Simulation summary

Crystal; Space group; System; Functional; Remark; Result
AgCa3; P-6m2; -; PBEsol; -; lowest zone-center optical phonon frequency (negative if imaginary) 57.16 cm-1
Ag2Al2La; I4/mmm; (110) plane strained biaxially by -0.75%; PBEsol; -; lowest zone-center optical phonon frequency (negative if imaginary) 53.76 cm-1
F6SnSr; Fm-3m; -; LDA; -; "lowest zone-center optical phonon frequency (negative if imaginary) -31.23 cm-1; orientationally averaged electronic relative permittivity ε_r,∞ 1.889; direction-averaged n(0) 1.374; double refraction (n_e − n_o) 0.000"
Al4HfTa; F-43m; -; PET-MAD-S 1.6 (machine-learned potential); -; lowest zone-center optical phonon frequency (negative if imaginary) 121.8 cm-1
Ag2O4U; I4/mmm; -; PBEsol; -; lowest zone-center optical phonon frequency (negative if imaginary) 36.52 cm-1
BaC2Fe2; I4/mmm; (001) plane strained biaxially by -3%; PBEsol; -; lowest zone-center optical phonon frequency (negative if imaginary) 95.12 cm-1
C2CuK; P4/mmm; -; HISS+SOC; -; lowest zone-center optical phonon frequency (negative if imaginary) 67.54 cm-1
BaRuAs2; R-3m; -; SevenNet-0 (machine-learned potential); doubtful: it relaxed to a cell whose proportions differ from the given one's by over 8%; lowest zone-center optical phonon frequency (negative if imaginary) 56.15 cm-1
CuPPd; F-43m; -; HSE06; -; lowest zone-center optical phonon frequency (negative if imaginary) 147.6 cm-1
TiZr2V; F-43m; -; PBEsol; -; lowest zone-center optical phonon frequency (negative if imaginary) 45.54 cm-1
Cd4ScZr3; I4mm; -; HSE06; -; lowest zone-center optical phonon frequency (negative if imaginary) 81.57 cm-1
AgLa2NaTe4; P2/m; -; HSE06; -; lowest zone-center optical phonon frequency (negative if imaginary) -31.07 cm-1
CdOSZn; P4/nmm; -; PBEsol; -; lowest zone-center optical phonon frequency (negative if imaginary) -111.7 cm-1
SnTe (tin monotelluride); Cmcm; -; rVV10; doubtful: it relaxed to a cell whose proportions differ from the given one's by over 8%; lowest zone-center optical phonon frequency (negative if imaginary) 12.61 cm-1
CdIn2Sr3; P4/mmm; -; PET-OMat-S (machine-learned potential); -; lowest zone-center optical phonon frequency (negative if imaginary) 53.65 cm-1
LiHS (lithium hydrogen sulfide); Ama2; -; r²SCAN; -; "lowest zone-center optical phonon frequency (negative if imaginary) 133.8 cm-1; orientationally averaged electronic relative permittivity ε_r,∞ 2.977; direction-averaged n(0) 1.725"